DFT results

[optB88-vdW] HfTiSi2 (P21/m), -1.6% uniaxial strain along [100]: near-Fermi-level density of states (DOS, window half-width ≈ 0.2 eV) = 0.278 states/eV per atom